Computed values

1. MgVO₃ in Cmcm: WC (remark: doubtful) CBM effective mass 2.21 m0
2. Sr2HgPAs in Cmc21: mBEEF CBM effective mass 0.15 m0
3. KLuO₂ in P6₃/mmc: WC CBM effective mass 0.39 m0
4. C₆H₈N₃O₅Re in P1̄: r2SCAN+rVV10 (remark: doubtful) CBM effective mass 6.98 m0
5. Zr₃TiO₈ in P4̄3m, under 2.5 GPa pressure: r2SCAN+rVV10 (remark: doubtful) CBM effective mass 2.01 m0
6. Hf₂PtS₆ in P3̄m1: r2SCAN+rVV10 CBM effective mass 0.59 m0
7. C₆H₅I₂N in P2₁2₁2₁, +2% (010) biaxial strain, out-of-plane dimension fixed: r2SCAN+D3(BJ)-ATM CBM effective mass 1.73 m0
8. C₆H₃Cl₃ in C2/c, under 4 GPa pressure: r2SCAN+D3(BJ) CBM effective mass 2.19 m0
9. CFN in Imm2, under 3 GPa pressure: rSCAN CBM effective mass 0.77 m0
10. NiZnGe6N6 in Fm-3m: HSE06 CBM effective mass 0.45 m0
11. W2Se3Te in R3m: rVV10 (remark: doubtful) CBM effective mass 0.50 m0
12. C₂N₄O₄Se₃ in C2/c: r2SCAN+D4 CBM effective mass 2.12 m0
13. SrSnO3 in Imma: PBEsol CBM effective mass 0.35 m0
14. AuPF₆ in Fm3̄m, lattice parameters set to AuAsF₆ values: PBEsol CBM effective mass 0.70 m0
15. CaGa₄O₇ in C2/c, +0.8% strain applied along the [100] axis: PBEsol CBM effective mass 0.35 m0
16. BeZnSiGeAs₄ in C2, ordered C2 structure: GLLB-SC (remark: doubtful) CBM effective mass 0.39 m0